Q: What does r²SCAN+U give for CeBiO2Cl2 in P4mm?
A: The bismuth electric field gradient (V_zz) is -10.2 ×10²¹ V/m², the quadrupole asymmetry parameter for bismuth is 0.01, the Bi quadrupolar coupling constant C_Q (absolute value) is 104 MHz, the highest NQR transition frequency for Bi is 17.4 MHz, the oxygen electric field gradient (V_zz) is 5.29 ×10²¹ V/m² and the quadrupole asymmetry parameter for oxygen is 0.85.

Q: What does r2SCAN meta-GGA give for UPuFeRu in F-43m?
A: The ω_p is 3.18 eV, the root mean square (RMS) electron velocity on the Fermi surface is 2.67 ×10⁵ m/s, the λ × ρ_0 is 14.1 ×10⁻¹⁶ Ω m² and the charge-current spin polarization P_j is 2 %.